Simulation summary

1. monoclinic ordered RhTeI$_{0.5}$Br$_{0.5}$ (Cm, monoclinic): r2SCAN+rVV10 per-axis rms displacement of Rh atoms from equilibrium at 298 K 0.093 angstrom, per-axis rms displacement of Te atoms from equilibrium at 298 K 0.095 angstrom, per-axis rms displacement of I atoms from equilibrium at 298 K 0.102 angstrom, per-axis rms displacement of Br atoms from equilibrium at 298 K 0.109 angstrom
2. monoclinic GaBa$_{2}$GeN (P2$_{1}$/m, monoclinic): HSE06 + SOC intrinsic Seebeck coefficient at 300 K 266 μV K⁻¹, intrinsic Seebeck coefficient at 600 K 144 μV K⁻¹, intrinsic Seebeck coefficient at 900 K 97 μV K⁻¹
3. monoclinic ZrSe$_{3}$ (P2$_{1}$/m, monoclinic), calculated at 600 K: r2SCAN+rVV10 median mean free path of heat-carrying phonons 16 nm, median group velocity of heat-carrying phonons 2.1 km/s, median lifetime of heat-carrying phonons 7.1 ps
4. hexagonal C$_{8}$H$_{4}$F$_{6}$N$_{4}$Zn (P6$_{4}$, hexagonal): r2SCAN+rVV10 ferroelectric switching barrier (upper bound) 149 meV atom⁻¹, polar well depth ΔE per atom (upper bound) 149 meV atom⁻¹, upper limit of the intrinsic coercive field 379 MV/cm, energy of the nonpolar reference structure relative to the polar phase 149 meV atom⁻¹
5. orthorhombic VB$_{4}$O$_{7}$ (Cmcm, orthorhombic), calculated at 600 K: r2SCAN+U κ$_{L}$ along a in a single 100 nm grain 8.9 W/m-K, intragranular κ$_{lat}$ along the b axis (grain size 100 nm) 8.0 W/m-K, κ$_{L}$ ∥ c (within one 100 nm grain) 10 W/m-K
6. α-PtNa$_{2}$O$_{3}$, electron carriers: HSE06 + SOC thermoelectric power at 600 K and a carrier density of 1e+18 cm⁻³ -712 μV K⁻¹, thermoelectric power at 600 K and a carrier density of 1e+19 cm⁻³ -514 μV K⁻¹, thermoelectric power at 600 K and a carrier density of 1e+20 cm⁻³ -318 μV K⁻¹, thermoelectric power at 600 K and a carrier density of 1e+21 cm⁻³ -137 μV K⁻¹
7. InAl3N4 (Cm): r2SCAN ⟨ε$_{static}$⟩ 9.1, average polar optical phonon (POP) energy 98 meV, mean phonon energy 59 meV
8. Ba7Mn(BO3)6 (R-3): r2SCAN+U and HSE06 largest ω$_{LO}$ among the polar modes 1336 1/cm
9. gamma-CuTi-type AgTi: r2SCAN a-axis plasma energy 4.8 eV, ω$_{p}$ (E ∥ c) 3.5 eV
10. Zn$_{2}$SiO$_{4}$-III, calculated at 600 K: r2SCAN size of cubic forces relative to harmonic forces in per cent for classical thermal motion 21, Γ$_{4ph}$ as a percentage of Γ$_{total}$ for heat-carrying phonons 18, percentage of lattice thermal conductivity from wave-like tunnelling 7
11. orthorhombic NbLi$_{3}$O$_{4}$ (Pmn2$_{1}$, orthorhombic), calculated at 600 K: r2SCAN phonon frequency at 50% of cumulative κ$_{lat}$ (grain size 100 nm) 85 1/cm, phonon frequency at 90% of cumulative κ$_{lat}$ (grain size 100 nm) 282 1/cm
12. LiPN2 (I-42d): r2SCAN average on-site force constant of Li 70 N/m, average on-site force constant of P 773 N/m, average on-site force constant of N 435 N/m
13. cubic ordered CdTe$_{0.875}$Se$_{0.125}$ (F-43m, cubic), calculated at 300 K: r2SCAN+rVV10 50% thermal conductivity accumulation frequency 23 1/cm, 90% thermal conductivity accumulation frequency 52 1/cm
14. tetragonal InAu$_{2}$Ho$_{2}$ (P4/mbm, tetragonal): r2SCAN unscreened plasma frequency 4.1 eV, RMS Fermi speed 0.48 ×10⁶ m/s, N(E$_{F}$) for both spins 0.63 per eV per atom, electron–phonon coupling constant λ 0.54, electron–phonon transport coupling constant λ$_{tr}$ 0.67, energy below which phonons contribute 50% of the transport coupling constant λ$_{tr}$ 7.0 meV
15. hexagonal Rb$_{2}$GeSi$_{3}$O$_{9}$ (P6$_{3}$/m, hexagonal), calculated at 600 K: r2SCAN median mean free path of heat-carrying phonons 11 nm, median group velocity of heat-carrying phonons 3.1 km/s, median lifetime of heat-carrying phonons 4.3 ps
16. cubic NH$_{3}$ (P2$_{1}$3, cubic): r2SCAN+rVV10 per-axis rms displacement of N atoms from equilibrium at 0 K 0.089 angstrom, per-axis rms displacement of H atoms from equilibrium at 0 K 0.163 angstrom
17. orthorhombic In$_{2}$Ca$_{3}$P$_{4}$ (Pnnm, orthorhombic): HSE06 optical permittivity ε$_{opt}$ 8.47, refractive index 2.91, birefringence Δn 0.079, below-gap reflectance 0.239, electronic polarisability 36.8 Å³ per formula unit
18. orthorhombic CoSbS$_{3}$ (Pnma, orthorhombic), calculated at 300 K: r2SCAN median speed of heat-carrying phonons along the highest-κ direction 2.3 km/s, median lifetime of heat-carrying phonons along the direction of highest thermal conductivity 5.2 ps
19. monoclinic Mg$_{2}$CaF$_{6}$ (C2/m, monoclinic), electron carriers: HSE06 + SOC maximum power factor divided by relaxation time at 300 K 3.2 ×10¹⁰ W/(m K² s), maximum power factor divided by relaxation time at 600 K 8.9 ×10¹⁰ W/(m K² s), maximum power factor divided by relaxation time at 900 K 16 ×10¹⁰ W/(m K² s)
20. cubic AlIrFeTi (F-43m, cubic): r2SCAN elastic modulus c$_{11}$ 415 GPa, elastic modulus c$_{12}$ 139 GPa, elastic modulus c$_{44}$ 150 GPa
21. gamma-Zn3(PO4)2 (P21/c): r2SCAN (remark: without LO-TO splitting) ω$_{max}$(Γ) 1119 1/cm
22. YScO3 (R-3): r2SCAN nearest-neighbour bond length d(Sc–O) 2.09 angstrom, nearest-neighbour bond length d(Y–O) 2.21 angstrom
23. monoclinic ZnBa$_{2}$O$_{3}$ (C2/c, monoclinic): r2SCAN total (electronic + ionic) dielectric constant 16
24. trigonal SnMgCaF$_{6}$ (P312, trigonal): r2SCAN powder d$_{eff}$ 0.39 pm/V, largest nonlinear optical coefficient d with fundamental and second harmonic polarised in the same direction 0.56 pm/V, Miller's ratio 0.116 pm/V